Calculated properties

| Formula | Symmetry | System | Theory | Remark | Result |
|---|---|---|---|---|---|
| amorphous HfO2 slab bearing 6.7 OH per square nanometer of surface | - | gain peak (mostly the O-H stretch of weakly hydrogen-bonded OH bonded to two Hf) in the infrared difference spectrum (after less before, reacting groups only, field normal to the surface, 20 cm-1 line width) of the step O-H* + SiMe3(NMe2) → O-SiMe3* + HNMe2, simulation cell of 1.2 nm² | r2SCAN+rVV10 | such values missed their lab check in r2SCAN+rVV10; one small patch, and a learned potential made the glass; the product may have lower forms | harmonic wavenumber 3802 cm-1 |
| ordered Ga0.25Al0.75P | P-43m | substitutional antimony impurity at the aluminum site (Sb_{Al}), atomically ordered alloy | DD-RSH-CAM | - | zero phonon line (hole capture at charge +1) 1.41 eV; relaxation energy (hole capture at charge +1) 0.28 eV; mean phonon energy (hole capture at charge +1) 40 meV; lower bound on the Huang Rhys factor (hole capture at charge +1) 7.0; classical barrier to nonradiative capture (hole capture at charge +1) 1.15 eV; emission peak if radiative (hole capture at charge +1) 1.13 eV |
| thermal ALD cycle W(C6H6)2 / purge / H2O / purge for W on W(110) | - | doses: 10 Pa for 2 s then 100 Pa for 10 s, with 5 s purges | a mean-field microkinetic model on optB88-vdW//rev-vdW-DF2 (worse than guessing on published processes) | this model missed its lab check; the model has no sink for the precursor's carbon, so any that stays limits growth; saturation is unsure, as dense layers rebuild the surface; no growth of W, with solid WC favoured; that may be false, as this functional puts deposition too far uphill | net W growth per cycle (300 °C) 0.0096 atoms/nm² |
| fcc Cu Σ5(210)[001] symmetric tilt grain boundary with substitutional Ti | - | 30-site bicrystal (narrowest width 3.6 Å, GBs 12 Å apart) with one Ti per 0.14 nm² of GB, stretched normal to the GB plane at 0 K with the lateral cell vectors frozen, strain defined with respect to the clean GB cell's length | DFT-r2SCAN | not fully relaxed | radius of the largest void, to the nearest nucleus (at 21% strain) 2.6 Å; largest lateral slip between neighbouring atoms (at 21% strain) 1.0 Å |
| gaseous SiCl(NH3) | - | name: amminechlorosilicon | binary-encounter-Bethe (BEB) theory on G0W0 levels//ωB97X-D3(BJ) | not checked against measurements | electron energy at the peak of the ionization cross section 58 eV |
| Ru2Al3 | I4/mmm | free-standing 0.44 nm thick (110) film, 2 atomic layers, 300 K, current along [1-1-1] | RPBE on rescaled r2SCAN geometries | not checked against measurements; functionals differ widely on its moments | ballistic conductance per width (Fermi level shifted by -0.2 eV) 4.91 G₀/nm; ballistic conductance per width (Fermi level shifted by -0.1 eV) 4.26 G₀/nm; ballistic conductance per width (Fermi level shifted by +0.1 eV) 3.18 G₀/nm; ballistic conductance per width (Fermi level shifted by +0.2 eV) 3.23 G₀/nm |
| amorphous In-Zn mixed oxide with a molar In-to-Zn ratio of 5:1 | - | O atom (bonded to 2 In and 2 Zn; 3.20 Å from the defect) at interstitial H (charge +1; as a hydroxyl; nearest metals Zn at 2.5 Å, Zn at 2.5 Å, In at 2.7 Å, In at 2.7 Å and In at 2.8 Å) | HSE06 on r2SCAN geometries | such values missed their lab check; a learned potential made the glass | quadrupole coupling C_Q of ¹⁷O 4.36 MHz |
| initially adsorbate-free Mo(100) slab with N added at an areal density of 5.1 nm⁻² | - | recoil ejection of Mo from the surface, 0 K, 0.79 nm² cell, one trajectory: Mo kicked outward along the normal with 7.589 eV, 9 Mo-Mo and 2 Mo-N bonds to the surface, 0.44 Å below the topmost atom | r2SCAN molecular dynamics | - | magnetic moment within the Mo's atomic spheres (at 14.81 fs) 1.74 μB; magnetic moment within the Mo's atomic spheres (at 28.15 fs) 3.01 μB; magnetic moment within the Mo's atomic spheres (at 47.8 fs) 3.73 μB; magnetic moment within the Mo's atomic spheres (at 70.25 fs) 4.13 μB; magnetic moment within the Mo's atomic spheres (at 98.32 fs) 4.36 μB; magnetic moment within the Mo's atomic spheres (at 137.62 fs) 4.46 μB |
| Si2N2O | - | O recoil, sinoite structure, c < b < a, PKA bonded to 2 Si, 200-atom supercell, 0 K, recoil along [-0.18 0.26 1], 61° from the direction to a bonded neighbor, impact parameter 1.3 Å with the N atom 2.5 Å ahead, single trajectory, PKA energy 18.8 eV | HSE06 on r2SCAN geometries | not checked against measurements | energy stored in the relaxed damage 7.52 eV |
| 3C-SiC (space group F-43m) doped with 1.5×10²¹ cm⁻³ Cd occupying 3.12% of the C sites | - | periodic charge-neutral doping, pristine r2SCAN lattice constants, SOC not included | LAK on r2SCAN geometries | not checked against measurements; its carriers are neither clearly free nor bound; the conduction band edge is ill-defined | shift on doping of the lowest level into which the conduction band edge splits (minority spin) -0.254 eV; spectral weight of the lowest level into which the conduction band edge splits (minority spin) 27 %; shift on doping of the second-lowest level into which the conduction band edge splits (minority spin) 0.232 eV; spectral weight of the second-lowest level into which the conduction band edge splits (minority spin) 63 % |
| the gas-phase dissociative ionization e⁻ + Hf(NMe2)3(SMe) → Hf(NMe2)3⁺ + SMe + 2 e⁻ | - | - | B2GP-PLYP-D3(BJ)//ωB97X-D3(BJ) | not checked against measurements | thermochemical threshold energy at 0 K 9.35 eV |
| hydroxylated β-Ga2O3(010) surface with 5.8 terminal and 5.8 bridging OH groups per nm² | - | C atom (in C4H10Ga; bonded to 3 H and C; C-C 1.54 Å) of the adsorbed product of the step O-H* + GaEt3 → O-GaEt2* + C2H6, at a coverage of 0.73/nm² | PBEsol ΔSCF on r2SCAN+rVV10 geometries | its lab check passed, but had no case like this; the product may have lower forms | core-level C 1s binding energy (from the vacuum level of the adsorbate-free surface, calibrated to one measured line) 289.48 eV |
| SiO2(101) (α-cristobalite, 4.9 single silanols/nm²) | - | band of the O-H stretch of OH bonded to Si (2 modes per cell) at the reacting site after the step O-Hf(C5H5)2Cl* + H2O → O-Hf(C5H5)2(OH)* + HCl (earlier: HfCp2Cl2 binds at O-H and loses Cl as HCl), simulation cell of 1.6 nm² | r2SCAN+rVV10 | such values missed their lab check in r2SCAN+rVV10; the product may have lower forms | harmonic wavenumber of the band's lowest mode 3808 cm-1; harmonic wavenumber of the band's highest mode 3821 cm-1; harmonic wavenumber (as seen by a field normal to the surface) 3818 cm-1; harmonic wavenumber (as seen by a field parallel to the surface) 3813 cm-1 |
| β-ZrF4 (100) surface | - | ligand transfer F* + Ga(CH3)3 → CH3* + GaF(CH3)2, which hands CH3 to a top Zr atom (originally bonded to 6 F), cell area 1.54 nm² | transition-state theory on RPBE//r2SCAN+rVV10 | r2SCAN+rVV10 missed its lab check on barriers; a higher saddle may lie on the way; a lower path may exist; the products lie above the transition state | log10 of the rate of crossing the barrier in s⁻¹ (from the gas at 1 Torr, per free site, 150 °C) -8.7; log10 of the rate of crossing the barrier in s⁻¹ (from the gas at 1 Torr, per free site, 250 °C) -7.3; log10 of the rate of crossing the barrier in s⁻¹ (from the gas at 1 Torr, per free site, 350 °C) -6.4 |
| an O vacancy with added H near the interface of Hf0.5Zr0.5O2/SiO2 on Si(001) | - | 0.1 Å into the amorphous SiO2 from interface 2, the first interface of SiO2 with Hf0.5Zr0.5O2 | DFT-r2SCAN | one site in one model; one charge is only metastable; the passivant doesn't stay bonded at the defect; its depth differs with its charge; the same calculation in HSE06 missed its lab check | transition level above valence band of Si (+2/+1) -1.91 eV |
| rock-salt phase of Al0.67Sc0.33N containing 4.17 at.% Si (cation basis) and 4.17 at.% C (anion basis) | - | zero stress, one Al30Sc16Si2C2N46 special quasirandom structure (SQS) | r2SCAN+rVV10 | this method missed its lab check | energy relative to the wurtzite phase 157.2 meV per formula unit |